Simulation summary

Formula  Symmetry  System  Method  Remark  Result
aqueous conversion of [CrO2(C2O4)(H2O)2] (octahedral, singlet, ligand bound by 2 carboxyl O) to [CrO2(C2HO4)(OH)(H2O)] (octahedral, singlet, ligand bound by 2 carboxyl O, protonated at carboxyl O)  -  balanced by liquid water; ligand, in any protonation state: oxalate  ωB97M-V/SMD//B3LYP-D4 with 12 explicit outer waters and a learned potential's vibrations  not checked against measurements; unsure by about 10 kJ/mol; a species may have a lower form  standard-state Gibbs free energy change (25 °C) 18.0 kJ mol⁻¹
amorphous InZnO_x (In/Zn = 2/1)  -  O atom (neighbours In at 2.07 Å (which has 5 O), In at 2.13 Å (5 O), In at 2.17 Å (5 O), In at 2.42 Å (6 O); 3.99 Å from the defect) at an O vacancy (charge +2; the missing O was bonded to 2 In and 1 Zn; nearest metals Zn at 1.5 Å, In at 2.1 Å, Zn at 2.7 Å, In at 2.9 Å and Zn at 3.1 Å), 1 eV broadening applied, energy calibrant: measured ZnO peak  r²SCAN with a full core hole  such values missed their lab check; a learned potential made the glass  O K-edge XANES onset energy at σ = 0.25 Mb 531.20 eV; normalized first moment of the O K-edge XAS spectrum over 528–548 eV 538.38 eV; oxygen K-edge absorption peak energy (1st of 2 peaks) 532.4 eV; position of the 2nd of 2 oxygen K-edge absorption peaks 537.0 eV
single Ir atom adsorbed on Au(111)  -  -  transition-state theory on r²SCAN+rVV10  this method missed its lab check on barriers; functionals disagree on its spin; only a scale, as the barrier is under 3 kT  per-path rate constant for hopping in the lowest-barrier direction at 250 °C 1.7e+11 s⁻¹; per-path rate constant for hopping in the lowest-barrier direction at 400 °C 3.1e+11 s⁻¹
GeAsSe  Pnna  Mn in an interstitial position  r²SCAN+rVV10 with HSE06 band edges  a lower state may be missing; a charge may not be stable  lowest stable charge state -3 e